Calculations on orthorhombic CaYCo$_{2}$Si (calcium yttrium cobalt silicide) [Imm2, no. 44] with DFT-PBEsol (remark: without LO-TO splitting) yield an ω$_{max}$(Γ) of 402 1/cm.
Calculations on cubic intermetallic TaPdCuIn [F$\bar{4}$3m, no. 216] with PET-OMat-S (machine-learned potential) (remark: without LO-TO splitting) yield an ω$_{max}$(Γ) of 163 1/cm.
Calculations on KLiSn4I10 [I422] with MACE-MPA-0 (machine-learned potential) (remark: without LO-TO splitting) yield an ω$_{max}$(Γ) of 140 1/cm.
Calculations on C26H17I2NO4 [P-1] with SevenNet-l3i5+D3(BJ) (machine-learned potential) (remark: without LO-TO splitting) yield an ω$_{max}$(Γ) of 3196 1/cm.
Calculations on LaIrPd [Imma] with DFT-PBEsol (remark: without LO-TO splitting) yield an ω$_{max}$(Γ) of 241 1/cm.
With DFT-PBEsol, we obtain for tetragonal AuGaS$_{2}$ (gold gallium sulfide) [P4$_{2}$/m, no. 84] (remark: without LO-TO splitting) an ω$_{max}$(Γ) of 375 1/cm.
With PET-MAD-S 1.6+D3(BJ) (machine-learned potential), we obtain for AuInSe2 [I-42d] (remark: without LO-TO splitting) an ω$_{max}$(Γ) of 211 1/cm.
Calculations on trigonal MgZn$_{5}$Se$_{2}$Te$_{4}$ [P3m1, no. 156] with PET-OMat-S (machine-learned potential) (remark: without LO-TO splitting) yield an ω$_{max}$(Γ) of 293 1/cm.
With PET-MAD-S 1.6 (machine-learned potential), we obtain for HgZn4SSe4 [R3m] (remark: without LO-TO splitting) an ω$_{max}$(Γ) of 313 1/cm.
With MACE-MPA-0 (machine-learned potential), we obtain for hexagonal ReO$_{3}$ (rhenium oxide) [P6/mmm, no. 191] (remark: without LO-TO splitting) an ω$_{max}$(Γ) of 838 1/cm.
Calculations on hexagonal Ti$_{2}$FeN (titanium iron nitride) [P6$_{3}$/mmc, no. 194] with DFT-PBEsol (remark: without LO-TO splitting) yield an ω$_{max}$(Γ) of 588 1/cm.
With SevenNet-l3i5+D3(BJ) (machine-learned potential), we obtain for trigonal Ca$_{6}$SO$_{2}$Br$_{6}$ [P$\bar{3}$1m, no. 162] (remark: without LO-TO splitting) an ω$_{max}$(Γ) of 319 1/cm.
With PET-OMAD-S (machine-learned potential), we obtain for MgZn3Se3Te [Imm2] (remark: without LO-TO splitting) an ω$_{max}$(Γ) of 319 1/cm.
With PET-OMat-S (machine-learned potential), we obtain for rhombohedral Rb$_{2}$K$_{2}$ZnP$_{2}$ (rubidium potassium zinc phosphide) [R$\bar{3}$m, no. 166] (remark: without LO-TO splitting) an ω$_{max}$(Γ) of 394 1/cm.
Calculations on rhombohedral intermetallic V$_{3}$Mn$_{4}$Ga [R$\bar{3}$m, no. 166] with MACE-MPA-0 (machine-learned potential) (remark: without LO-TO splitting) yield an ω$_{max}$(Γ) of 284 1/cm.
With r2SCAN+rVV10, we obtain for triclinic C$_{10}$H$_{14}$O$_{4}$Pt [P$\bar{1}$, no. 2] (under an applied pressure of 6 GPa) (remark: without LO-TO splitting) an ω$_{max}$(Γ) of 3244 1/cm.
With MACE-MPA-0 (machine-learned potential), we obtain for tetragonal FeBiO$_{4}$ (iron bismuth oxide) [I4$_{1}$/a, no. 88] (remark: doubtful: this method may have relaxed the cell to another structure than the given one; without LO-TO splitting) an ω$_{max}$(Γ) of 571 1/cm.
Calculations on orthorhombic intermetallic Ti$_{2}$Fe$_{7}$ [Fmmm, no. 69] with EAM (force field) (remark: without LO-TO splitting) yield an ω$_{max}$(Γ) of 447 1/cm.
Calculations on Hf6P2As [P-62m] with PET-OMat-S (machine-learned potential) (remark: without LO-TO splitting) yield an ω$_{max}$(Γ) of 281 1/cm.
With DFT-PBEsol, we obtain for hexagonal ordered Hg$_{0.5}$Zn$_{0.5}$Te [P6$_{3}$mc, no. 186] (remark: without LO-TO splitting) an ω$_{max}$(Γ) of 187 1/cm.
With PET-OMat-S+D3(BJ) (machine-learned potential), we obtain for Hf3PtS2Se6 [P2/m] (remark: without LO-TO splitting) an ω$_{max}$(Γ) of 312 1/cm.
With SOGGA, we obtain for rocksalt YN [Fm$\bar{3}$m, no. 225] (biaxial ε$_{∥}$ = -1.6%, (110) plane) (remark: without LO-TO splitting) an ω$_{max}$(Γ) of 253 1/cm.
Calculations on tetragonal intermetallic Hf$_{2}$RuNiBi$_{2}$ [I$\bar{4}$2d, no. 122] with DFT-PBEsol (remark: without LO-TO splitting) yield an ω$_{max}$(Γ) of 218 1/cm.
Calculations on Ta11Mo [Cmmm] with EAM (force field) (remark: without LO-TO splitting) yield an ω$_{max}$(Γ) of 184 1/cm.
With DFT-HSE06, we obtain for tetragonal intermetallic ZrGaNi$_{6}$ [P4/mmm, no. 123] (remark: without LO-TO splitting) an ω$_{max}$(Γ) of 256 1/cm.
With MACE-MPA-0 (machine-learned potential), we obtain for Cd2Ge2Sb3P [C2] (remark: without LO-TO splitting) an ω$_{max}$(Γ) of 286 1/cm.
Calculations on V3PdN [Pm-3m] with DFT-PBEsol (remark: without LO-TO splitting) yield an ω$_{max}$(Γ) of 733 1/cm.
With PET-MAD-S 1.6 (machine-learned potential), we obtain for CsRbCd2Bi2 [P4mm] (remark: without LO-TO splitting) an ω$_{max}$(Γ) of 119 1/cm.
With PET-OMat-S (machine-learned potential), we obtain for orthorhombic CoRhAs$_{2}$ (cobalt rhodium arsenide) [Pmn2$_{1}$, no. 31] (remark: without LO-TO splitting) an ω$_{max}$(Γ) of 284 1/cm.
With SevenNet-l3i5 (machine-learned potential), we obtain for monoclinic ordered Mg$_{0.125}$Hg$_{0.875}$O [Cm, no. 8] (remark: without LO-TO splitting) an ω$_{max}$(Γ) of 559 1/cm.
Calculations on Sc6IrCo5 [Cmmm] with SevenNet-0 (machine-learned potential) (remark: without LO-TO splitting) yield an ω$_{max}$(Γ) of 261 1/cm.
With PET-OMat-S (machine-learned potential), we obtain for monoclinic GaAl$_{2}$BN$_{4}$ [P2/m, no. 10] (remark: without LO-TO splitting) an ω$_{max}$(Γ) of 767 1/cm.